Simulation summary

ReSSe [P63mc, No. 186]
functional: r2SCAN
remark: doubtful: it includes the strain energy of another functional's geometry
formation enthalpy: -0.20 eV/atom

Fe3Co2Pt intermetallic [P-3m1, No. 164]
functional: r2SCAN
formation enthalpy: -0.20 eV/atom

Fe8Co7Ni intermetallic [P4/mmm, No. 123]
functional: PBEsol
remark: doubtful: it includes the strain energy of another functional's geometry
formation enthalpy: -0.01 eV/atom

LaAlO3 [P3m1]
functional: r2SCAN
formation enthalpy: -2.93 eV/atom
experiment: LaAlO3 (perovskite, R-3c): formation enthalpy = -1801.6 kJ/mol (298 K)

GeSiO4 [F-43m]
functional: SevenNet-l3i5+D3(BJ) (machine-learned potential)
formation enthalpy: -2.13 eV/atom

Ga7N2P3As2 [Imm2, No. 44]
functional: PBEsol
formation enthalpy: -0.24 eV/atom

lithium aluminum tantalum phosphide LiAlTaP3 [Ama2, No. 40]
functional: SCAN
remark: doubtful: it includes the strain energy of another functional's geometry
formation enthalpy: -0.40 eV/atom

beryllium cadmium oxide BeCdO2 [P3m1, No. 156]
functional: PBE
formation enthalpy: -1.53 eV/atom

titanium tantalum sulfide TiTaS4 [P-3m1, No. 164]
functional: rVV10
remark: doubtful: it includes the strain energy of another functional's geometry
formation enthalpy: -1.29 eV/atom

Fe2CoMn intermetallic [Imm2, No. 44]
functional: LDA
remark: doubtful: it includes the strain energy of another functional's geometry
formation enthalpy: -0.09 eV/atom

TaAl3 [I4/mmm]
functional: optB88-vdW
formation enthalpy: -0.23 eV/atom

Co6TiSiGe5 [P6mm]
functional: PET-OMat-S (machine-learned potential)
formation enthalpy: -0.31 eV/atom